- Al₄SnTe₄ in I4̄: r2SCAN+rVV10 average volume per atom 31 Å³ per atom
- Mn₂Ga₂S₅ in P3̄m1: r2SCAN average volume per atom 20 Å³ per atom
- MoSeS in P6̄m2: r2SCAN average volume per atom 20 Å³ per atom
- CsPa₃O₂N₄ in P3̄m1: r2SCAN average volume per atom 16 Å³ per atom
- ordered Ta₀.₂₅Nb₀.₇₅PtIn₀.₇₅Ga₀.₂₅ in P4̄2m: r2SCAN+rVV10 average volume per atom 20 Å³ per atom
- Ba₄TaN₄ in P1̄: r2SCAN average volume per atom 23 Å³ per atom
- TaSiTe in P4/nmm: r2SCAN+rVV10 average volume per atom 21 Å³ per atom
- MgZrSb in P4/nmm: r2SCAN+rVV10 average volume per atom 23 Å³ per atom
- Nd₂ZnO₄ in P4₂/ncm: r2SCAN average volume per atom 14 Å³ per atom
- Sr₁₉O₁₈(O₂)₂ in P4/mmm: r2SCAN average volume per atom 17 Å³ per atom
- Rb3BO4 in P21/c: HSE06 average volume per atom 19 Å³ per atom
- Li₈Cd₄InSn₂SbTe₁₆ in Pm: r2SCAN average volume per atom 33 Å³ per atom